Calculated properties

* SrAgOF (P4/nmm): PET-OMat-S (machine-learned potential) (remark: without LO-TO splitting) top optical phonon 361 cm⁻¹
* BaCaPd2Si2 (Pmm2): PET-MAD-S 1.6 (machine-learned potential) (remark: without LO-TO splitting) top optical phonon 347 cm⁻¹
* CoBrCl, free-standing 2D crystal, +1.5% biaxial strain in its plane: r2SCAN meta-GGA (remark: without LO-TO splitting) top optical phonon 239 cm⁻¹
* TiGe (F-43m): DFT (PBEsol) (remark: without LO-TO splitting) top optical phonon 254 cm⁻¹
* SnZrS4 (P-3m1): PET-OMAD-S+D3(BJ) (machine-learned potential) (remark: without LO-TO splitting) top optical phonon 357 cm⁻¹
* InGa3As4 (P-43m): r2SCAN meta-GGA (remark: without LO-TO splitting) top optical phonon 251 cm⁻¹
* LaTeCl (P4/nmm), -1.2% uniaxial strain along [110]: DFT (PBEsol) (remark: without LO-TO splitting) top optical phonon 246 cm⁻¹
* CdI2-type tin diselenide, +1% uniaxial strain along [11-20]: PBE+D3(BJ) (remark: without LO-TO splitting) top optical phonon 238 cm⁻¹
* rock-salt VC (Fm-3m), at 20 GPa: DFT (PBEsol) (remark: without LO-TO splitting) top optical phonon 634 cm⁻¹
* BaBiO2Cl (Cmcm), -1% biaxial strain in the (001) plane: DFT-LDA (remark: without LO-TO splitting) top optical phonon 561 cm⁻¹
* MgScS2I (I-4m2): DFT-LDA (remark: without LO-TO splitting) top optical phonon 398 cm⁻¹
* Al3V3N8 (P-6): MACE-MPA-0 (machine-learned potential) (remark: without LO-TO splitting) top optical phonon 791 cm⁻¹